* one Cr atom on free-standing monolayer InSe with one Se vacancy in the upper face, where it lands from below: r2SCAN+rVV10 (remark: this method missed its lab check) vertical displacement from the sheet midplane, upward positive -3.06 Å
* F at the Σ9 (221)[1-10] symmetric tilt grain boundary in fcc Cu, one solute atom per 0.77 nm²: RPBE (remark: the same calculation in r2SCAN missed its lab check) segregation energy at the most stable site, relative to a substitutional site in bulk Cu (negative = favorable segregation) -0.62 eV
* monoclinic HfZrO₄ (Pc, monoclinic), vacancy–Ga defect pair (VO–GaHf), atomically ordered alloy, global-minimum geometry for each charge state q: r²SCAN (remark: not checked against measurements) ΔV_rel (q = -1, E_F = E_V) 1.1 Å³, relaxation volume for q = -1, E_F at the CBM -1.0 Å³, slope of defect formation energy vs. (001) biaxial tensile strain, charge state -1, Fermi level at VBM 32 meV/%, rate of change of formation energy with axial tensile strain, stress applied along [100] only, charge -1, electron chemical potential at the valence band maximum 10 meV/%
* cubic RhAl (Pm-3m, cubic), free-standing [100] NW (diameter 0.95 nm), modeled as a periodic Al₈Rh₈ cell of 16 atoms: RPBE on rescaled r2SCAN geometries (remark: this method missed its lab check on elements' work functions) electron work function 4.23 eV
* amorphous InGaZnO_x (In/Ga/Zn molar ratio 2/1/1), O atom (bonded to 1 In, 1 Ga and 1 Zn; 2.72 Å from the defect) at interstitial H (charge +1; as a hydroxyl; nearest metals Zn at 2.5 Å, In at 2.6 Å, In at 2.7 Å, In at 2.9 Å and In at 3.2 Å): r²SCAN (remark: such values missed their lab check; a learned potential made the glass) ¹⁷O QCC (C_Q) 4.29 MHz, η_Q 0.15
* MoCl₅ on Si-terminated Mo₅Si₃(110): rev-vdW-DF2 d_min(Mo–Si), adsorbate Mo to surface Si 2.65 Å, shortest molybdenum-molybdenum bond from adsorbate to surface 3.25 Å, d_min(Cl–Si), adsorbate Cl to surface Si 2.26 Å, d_min(Cl–Mo), adsorbate Cl to surface Mo 2.46 Å, longest Mo-Cl bond length in the adsorbate 2.57 Å
* fluorinated monoclinic ZrO2(001), with 7.5 bridging F per nm², recoil ejection of O from the surface, O bonded to 2 Zr atoms of the slab and 0.22 Å lower than the highest atom, initial velocity along the outward normal, 1.07 nm² supercell, T = 0 K: r2SCAN molecular dynamics (remark: not checked against measurements; from the kinematics of one elastic head-on hit from behind, so not a sputtering threshold) lowest helium-ion bombardment energy capable of producing the threshold recoil 15.7 eV, lowest neon-ion bombardment energy capable of producing the threshold recoil 10.2 eV, lowest argon-ion bombardment energy capable of producing the threshold recoil 12.3 eV, lowest krypton-ion bombardment energy capable of producing the threshold recoil 18.7 eV, lowest xenon-ion bombardment energy capable of producing the threshold recoil 26.0 eV, minimum electron kinetic energy needed to reach the recoil threshold 68.8 keV
* amorphous InGaZnO_x (In/Ga/Zn molar ratio 1/3/6), O atom (bonded to 2 Ga and 1 Zn at 1.82 to 2.04 Å) (the lower in coupling of 2 such), undefected host, quenched structure no. 1: r²SCAN (remark: such values missed their lab check; a learned potential made the glass) ¹⁷O QCC (C_Q) 4.99 MHz, η_Q 0.50
* (0001)-oriented α-Al₂O₃ with a hydroxylated surface, 15.3 bridge-bonded OH per nm², reaction (O)2Al(OiPr)* + H2O → (O)2Al(OH)* + iPrOH (co-reactant's ligand exchange; following O-H* + AlMe2(OiPr) → O-AlMe(OiPr)* + CH4 and then O-H* + O-AlMe(OiPr)* → (O)2Al(OiPr)* + CH4; the grafted Al is bonded to one Al, two O and one OH of the surface), A = 1.37 nm² per surface cell: transition-state theory on rev-vdW-DF2//r2SCAN+rVV10 (remark: r2SCAN+rVV10 missed its lab check on barriers; the products lie above the transition state) lg(r/s⁻¹) per free surface site, gas → TS, 1 Torr, 100 °C 4.1, lg(r/s⁻¹) per free surface site, gas → TS, 1 Torr, 200 °C 3.7, lg(r/s⁻¹) per free surface site, gas → TS, 1 Torr, 300 °C 3.4, lg(r/s⁻¹) per free surface site, gas → TS, 1 Torr, 400 °C 3.3, lg(k/s⁻¹), adsorbed state → TS, at 100 °C 6.7, lg(k/s⁻¹), adsorbed state → TS, at 200 °C 8.1
* amorphous phase of InGaZnO₄ (270 K/ps quench), O atom (neighbours Zn at 1.98 Å (which has 4 O), Zn at 1.99 Å (5 O), In at 2.04 Å (4 O), Zn at 2.18 Å (4 O); 3.21 Å from the defect) at an O vacancy (charge +2; the missing O was bonded to 2 In and 1 Ga; nearest metals Ga at 1.9 Å, In at 2.4 Å, In at 2.6 Å, Ga at 3.5 Å and Ga at 3.5 Å): HSE06 ΔSCF on r2SCAN geometries (remark: not checked against measurements; a learned potential made the glass; without the cell's charged background, about 0.2 eV higher per unit of positive charge) E_B(O 1s) − ⟨E_B(O 1s, defect-free film)⟩ 0.11 eV
* amorphous HfO2 with 6.7 OH per nm², tetrakis(ethylmethylamido)hafnium adsorbed on a full inhibitor layer of butylphosphonic acid (bound by BuPO3H2 + OH* → PC4H10O3* + H2O; 3.3 per nm²), less one molecule per cell,, 1.19 nm² cell: transition-state theory on optB88-vdW//r2SCAN+rVV10 (remark: not checked against measurements; one patch of a glass that a learned potential made; with estimated vibrations) k_B T² d ln k_des/dT for molecular desorption at 250 °C 1.70 eV, log10 of the first-order rate constant for molecular desorption in s⁻¹ at 150 °C 0.1, log10 of the first-order rate constant for molecular desorption in s⁻¹ at 250 °C 4.0, log10 of the first-order rate constant for molecular desorption in s⁻¹ at 350 °C 6.7
* gas-phase reaction HfCl3(Me-amd) → HfCl2(Me-amd) + Cl, Me-amd: N,N'-dimethylacetamidinato: a collision-limit estimate on CCSD(T)//PBE0-D3(BJ) (remark: not checked against measurements) log10 of an upper bound on the high-pressure rate constant in s⁻¹ at 200 °C -39.0, log10 of an upper bound on the high-pressure rate constant in s⁻¹ at 300 °C -29.3, log10 of an upper bound on the high-pressure rate constant in s⁻¹ at 400 °C -22.6
* W (Pm-3n): r²SCAN clamped-ion bulk modulus under uniform strain 316 GPa
* amorphous Ga-Zn-O with Ga:Zn = 1:1, H atom (neighbours Ga at 1.56 Å (which has 3 O); nearest O at 2.53 and 2.62 Å) at interstitial H (charge -1; as H on metal; nearest metals Ga at 1.6 Å, Zn at 2.4 Å, Ga at 3.0 Å, Ga at 3.2 Å and Zn at 3.3 Å): r²SCAN (remark: such values missed their lab check, which had only other elements; a learned potential made the glass; usually not the lowest form at this charge) electric quadrupole coupling constant C_Q of the ²H nucleus 0.071 MHz, η_Q 0.07
* Cu 6-mer on clean Si(100) reconstructed p(2×2) with buckled dimers, prior to any reaction with the substrate: rev-vdW-DF2 (remark: the same calculation in r2SCAN+rVV10 missed its lab check; an atom lies within the surface) energy of the heaped or upright form less the flat-lying form 0.51 eV
* gaseous NHiPr, name: isopropylaminyl radical: ωB97M-V//ωB97X-D3(BJ) anion energy change on optimisation from the neutral molecule's geometry -0.10 eV
* alpha-quartz SiO2 (P3221), Hf on Si's site next to interstitial H, net spin 0 μB at charge +1 and 1 μB at charge 0: HSE06 (remark: one charge is never the lowest (negative U)) (0/1+) thermodynamic transition level above the valence band edge 5.72 eV, (0/1+) thermodynamic transition level below the conduction band edge 2.10 eV
* amorphous Ga2O3, Ga atom (bonded to 4 O; 2.35 Å from the defect) at interstitial H (charge +1; as a hydroxyl; nearest metals Ga at 2.4 Å, Ga at 2.5 Å, Ga at 2.5 Å, Ga at 2.7 Å and Ga at 2.8 Å): LAK on r2SCAN geometries (remark: such values missed their lab check; a learned potential made the glass) C_Q (e²qQ/h) of ⁷¹Ga -17.6 MHz
* 4H-SiC (P63mc), P on C's site next to a vacancy of C, 4H polytype, charge +2, spin 1/2, on the quasi-cubic site of C and the quasi-cubic site of C, about C1 symmetry: PBEsol on HSE06 geometries total spin-up minus spin-down population of the C atoms 0.33 electrons, total spin-up minus spin-down population of the P atoms 0.01 electrons, total spin-up minus spin-down population of the Si atoms 0.66 electrons
* scandium- and niobium-codoped ZrO₂, space group Pbcn (No. 60), cation-site fractions 12.5% Sc and 12.5% Nb, 0 GPa, Zr₂₄Sc₄Nb₄O₆₄ quasirandom supercell, single configuration: r2SCAN+rVV10 effective coordination number (ECN) of O 2.8, mean bond length of oxygen atoms 2.074 Å
* CHNH* → CNH* + H* on Mo(110): r2SCAN+rVV10//rev-vdW-DF2 (remark: the same calculation in rev-vdW-DF2 missed its lab check) forward barrier E_a,fwd, referenced to the adsorbed reactant 1.17 eV
* Cu(111) (bare) against a-Si₃N₄ terminated by NH₂ at 4.3 per nm² and NH at 4.3 per nm², initial uptake of tetrakis(tert-butoxo)hafnium after the inhibitor pyridine (100 Pa; a layer with a one-molecule gap in each cell wherever it stays), p_precursor = 10 Pa: transition-state theory on optB88-vdW//r2SCAN+rVV10 (no better than guessing on published processes) (remark: r2SCAN+rVV10 missed its lab check on sticking probabilities; first steps on ideal surfaces, not a film's selectivity; one patch of a glass that a learned potential made; the slab has a lower form; this approach missed its lab check on selectivity; uptake on Cu(111) is rough) orders of magnitude by which uptake on Cu(111) is faster than on Si₃N₄ at 150 °C -0.5
* loss of one H atom from adsorbed CH₃C(O)O to the Ir(111) surface, leaving CH₂C(O)O* and H*, at an oxygen precoverage of 9.7 atoms per nm², in-plane cell area 1.03 nm²: RPBE//rev-vdW-DF2 (remark: the barrier may be too high, as the path starts above the reactants' lowest state; the layer rearranges into a higher form than its reference, and a lower one may exist; the search may have missed a lower arrangement of the layer) change in apparent activation energy relative to the clean surface, both measured from the gas phase 1.45 eV
* Pca2_1 Hf₀.₅Zr₀.₅O₂:(Ga,Sc) with 6.25% Ga and 6.25% Sc on the cation sublattice and 3.12% charge-compensating V_O on the O sublattice, zero external stress, single Hf₁₄Zr₁₄Ga₂Sc₂O₆₂ SQS cell, concerted ferroelectric switching via tetragonal geometry: r²SCAN (remark: the same calculation in r2SCAN+rVV10 missed its lab check; a more distorted form of the stress-free polar phase is lower; includes an atom's hop to another site; real films switch at far lower fields) forward intrinsic coercive field (maximum-slope estimate from the switching path) 14.2 MV/cm, homogeneous-switching coercive field from the path's steepest slope, backward 10.2 MV/cm